According to HSE06 + Boltzmann transport with a constant relaxation time, FeB-type HfSi (r2SCAN structure, axes b < c < a) (remark: the same calculation in r2SCAN missed its lab check on Hall coefficients for a constant mean free path) has an ordinary weak-field Hall coefficient at 295 K (negative if electron-like) (field along a) of -14.6 ×10⁻¹⁰ m³/C, an ordinary weak-field Hall coefficient at 295 K (negative if electron-like) (field along b) of -28.1 ×10⁻¹⁰ m³/C, an ordinary weak-field Hall coefficient at 295 K (negative if electron-like) (field along c) of -11.0 ×10⁻¹⁰ m³/C and an ordinary weak-field Hall coefficient at 295 K (negative if electron-like) (averaged over directions) of -17.9 ×10⁻¹⁰ m³/C.

At the r2SCAN+SOC + Boltzmann transport with a constant mean free path level, Bi2Nb3S6 (P63/mcm) (r2SCAN structure) (remark: the same calculation in r2SCAN missed its lab check) shows an ordinary weak-field Hall coefficient at 295 K (negative if electron-like) (field along a) of 11.2 ×10⁻¹⁰ m³/C, an ordinary weak-field Hall coefficient at 295 K (negative if electron-like) (field along c) of 17.8 ×10⁻¹⁰ m³/C and an ordinary weak-field Hall coefficient at 295 K (negative if electron-like) (averaged over directions) of 13.4 ×10⁻¹⁰ m³/C.